Formula & Space group & Method & Remark & Result \\
\hline
Cr-Fe-Rh compound CrFe2Rh & Pmm2 & r²SCAN & - & imaginary part of the dielectric constant due to interband transitions at 3 eV 20; imaginary part of the dielectric constant due to interband transitions at 5 eV 7.2 \\
ordered Cs1.5Na0.5CO3 & P-3m1 & r²SCAN & - & electron DOS mass m_de 0.56 m₀; effective density of states for electrons at T = 300 K 1.1e+19 per cm³; energy separation between the two lowest conduction bands 1.15 eV; effective hole mass 10 m₀; density of states effective mass of holes 9.5 m₀; effective density of states at the valence band edge at 300 K 7.3e+20 per cm³ \\
full-Heusler CrFe2Ga & - & r²SCAN & - & CIELAB lightness L* 79; color coordinate a* 3; CIELAB yellow-blue coordinate b* 0.00; C* (CIELAB color) 3 \\
ZnBr2·2H2O & Immm & r2SCAN+rVV10 & - & electron DOS mass m_de 0.37 m₀; effective density of states for electrons at T = 300 K 5.7e+18 per cm³; energy separation between the two lowest conduction bands 0.71 eV; effective hole mass 3.6 m₀; density of states effective mass of holes 6.5 m₀; effective density of states at the valence band edge at 300 K 4.1e+20 per cm³ \\
NH4CuPO4·H2O & Pmn21 & r2SCAN+U+rVV10 & - & n(P 3p) per atom summed over filled states 1.1; mean energy of the filled phosphorus 3p states measured from the valence band edge -5.69 eV; n(O 2p) per atom summed over filled states 5.1; mean energy of the filled oxygen 2p states measured from the valence band edge -3.93 eV \\
CaAg2SnBr6 (calcium silver tin bromide) & R-3 & r2SCAN+rVV10 & - & basal-plane hole effective mass 2.4 m₀; c-axis hole mass m_h,c 3.1 m₀ \\
Sc-Zr-Al compound Sc5ZrAl4 & P4/mmm & r²SCAN & metallic, and in good metals electrons carry most of the heat & B/G ratio 1.80; longitudinal sound velocity 6.30 km/s; speed of sound (transverse waves) 3.56 km/s; mean acoustic wave velocity 3.96 km/s; T_Debye 433 K; κ_ph,min 1.0 W m⁻¹ K⁻¹ \\
Ca3SiN3H & C2/c & r²SCAN & - & band gap E_g neglecting spin-orbit coupling (r2SCAN) 2.84 eV \\
LiAsBr4 & C2/c & r2SCAN+rVV10 & - & mean atomic volume 27.0 Å3/atom \\
Cu2In2IrPtTi2 & P-4m2 & r²SCAN & - & heat of formation -0.47 eV/atom \\
ordered Cs0.5Rb0.5YbBi & P4mm & r2SCAN+rVV10 & - & calculated minimum direct band gap 0.18 eV; calculated band-gap energy (incl. SOC) 0.00 eV \\
Na3CeZr2S6 & C2/m & r²SCAN & - & net spin moment 0.00 μB per atom \\
Pd-Cu-Zn compound Pd3Cu2Zn & P4/mmm & r²SCAN & - & elastic constant C11 205 GPa; elastic constant C12 154 GPa; elastic constant C13 152 GPa; elastic constant C33 209 GPa; elastic constant C44 98.6 GPa; elastic constant C66 100 GPa \\
NaTbSiS4 & P21/m & r²SCAN & 4f levels left out & calculated band gap E_g 2.78 eV \\
BBaGeIr2 & I4mm & r²SCAN & - & compression modulus 93 GPa \\
RbKPdS2 (rubidium potassium palladium sulfide) & Imm2 & r2SCAN+rVV10 & - & m_e* 0.86 m₀ \\
AgPuH2Br8 & P-1 & r2SCAN+rVV10 & - & net spin moment 0.25 μB per atom \\
In6O12Sb & R-3 & r²SCAN & - & Drude plasma frequency 0.54 eV; RMS Fermi velocity 0.63 ×10⁵ m/s; bulk resistivity × electron mean free path 118 ×10⁻¹⁶ Ω m²; lowest plasma frequency ω_p 0.51 eV; highest plasma frequency ω_p in any direction 0.60 eV; ρλ product along the best axis 101 ×10⁻¹⁶ Ω m² \\
BaAu2InS4 (barium gold indium sulfide) & I222 & r2SCAN+rVV10 & - & n(In 5p) per atom summed over filled states 1.6; n(S 3p) per atom summed over filled states 4.8; band center ε_3p − E_F of occupied S states -2.76 eV \\
BaMgRu2Ge2 & P4mm & r²SCAN & - & mean atomic volume 22.0 Å3/atom \\
KPbSnBr5 (potassium lead tin bromide) & C2/c & r2SCAN+rVV10 & - & minimum tin–bromine bond distance d_min 2.74 Å; minimum lead–bromine bond distance d_min 2.98 Å; minimum potassium–bromine bond distance d_min 3.26 Å \\
Ca2RuZnN & P4/mmm & r²SCAN & - & imaginary part of the dielectric constant due to interband transitions at 3 eV 5.5; imaginary part of the dielectric constant due to interband transitions at 5 eV 4.4 \\
CsIrTe2 (cesium iridium telluride) & R3m & r2SCAN+rVV10 & - & formation energy relative to the convex hull 59 meV atom⁻¹; cohesive energy 3.97 eV/atom; mass per unit volume 7.93 g/cm3; ΔH_f (incl. SOC) -0.609 eV/atom \\
Ba5Pd2Ga & I4/mcm & r²SCAN & - & absolute value of the nuclear quadrupole coupling constant of gallium 4.40 MHz; maximum gallium nuclear quadrupole resonance (NQR) frequency 2.20 MHz \\